First-principles data

Ca2Bi2Se5 [#164] by r2SCAN shifted to the HSE06 gap with spin–orbit coupling -> refractive index at long wavelengths 3.33, electronic permittivity 11.1, refractive index at 589 nm 3.72, birefringence at long wavelengths 0.300, birefringence at 589 nm 0.120, onset of direct absorption at 1 per μm 0.84 eV
Y5RhPt2 [Pbam] by DFT (r2SCAN) -> mean Bader basin volume (Y) 17.2 Å³, mean Bader basin volume (Rh) 36.3 Å³, mean Bader basin volume (Pt) 37.1 Å³
Hf2TiC3 [#164] by DFT (r2SCAN) -> wavelength (dip in reflectance) 460 nm, reflectance (dip in reflectance) 39 %
C15 NbBe2 by DFT (r2SCAN) -> mean Bader charge (Nb) 0.29 e, mean Bader charge (Be) -0.15 e
Cs2LiVF6 [#12] by r2SCAN+U -> nearest neighbours (V–F) 1.93 Å, nearest neighbours (Li–F) 2.01 Å, nearest neighbours (Cs–F) 3.13 Å
NaBaTaS4 [#14] by r2SCAN+rVV10 -> field gradient Vzz (Na) 0.66 ×10²¹ V/m², field gradient's asymmetry (Na) 0.34, quadrupole coupling size (Na) 1.65 MHz, highest NQR line (Na) 0.840 MHz, field gradient Vzz (Ba) -5.54 ×10²¹ V/m², field gradient's asymmetry (Ba) 0.61
Ti5TaSn2 [#139] by DFT (r2SCAN) -> wavelength (dip in reflectance) 660 nm, reflectance (dip in reflectance) 49 %
CsTlRe2O8 [#164] by r2SCAN+rVV10 -> volume 24.2 Å³ per atom
ScTa(PO4)2(SO4) [#9] by DFT (r2SCAN) -> cohesive energy with spin-orbit coupling 5.83 eV/atom
CaB3O4(OH)3 [P21/c] by DFT (r2SCAN) -> energy above hull 0.0 meV/atom, cohesive energy 5.69 eV/atom, density 2.57 g/cm³
LiVH4P4O14 [#2] by r2SCAN+U+rVV10 -> electrons per atom (filled shells, O 2p) 4.9, band centre from the valence band top (filled shells, O 2p) -4.58 eV
RbRhIO6 [#149] by DFT (r2SCAN) -> other spins edge below the valence band top 0.22 eV, other spins edge above the conduction band bottom 1.76 eV
InBF4 [Pmn21] by DFT (r2SCAN) -> calculated band gap 4.66 eV
FeCo2Rh9 [#123] by DFT (r2SCAN) -> shear modulus 119 GPa, Young's modulus 307 GPa, Poisson ratio 0.29, density 11.4 g/cm³, hydrostatic bulk modulus 249 GPa, universal anisotropy index 0.92
KTlCl4 [#88] by GW (G0W0@r2SCAN) -> calculated least direct gap 5.00 eV, quasiparticle weight at valence top 0.77, quasiparticle weight at conduction bottom 0.82, calculated band gap with spin-orbit coupling 5.00 eV, calculated least direct gap with spin-orbit coupling 5.00 eV
RbYMnTe3 [#63] by r2SCAN+rVV10 -> electron density of states mass 4.7 m_e, effective density of conduction states at 300 K 2.6e+20 per cm³, distance to the next conduction band of its spin 0.00 eV, hole mass 1.0 m_e, hole density of states mass 1.3 m_e, effective density of valence states at 300 K 3.9e+19 per cm³